compound; symmetry; system; theory; result
ordered Sn0.125Si0.875; P21/m, No. 11; +0.8% uniaxial strain along [001]; DFT (LDA); "lattice constant a 6.805 Å; lattice constant b 3.857 Å; lattice constant c 13.17 Å; density 3.078 g/cm³; mean distance to the nearest neighbour 2.371 Å; shortest distance from Sn to its first shell of neighbours 2.491 Å"
KNa6VO6; R-3m, No. 166; -; PBE+U; "lattice constant a 9.306 Å; lattice constant c 7.680 Å"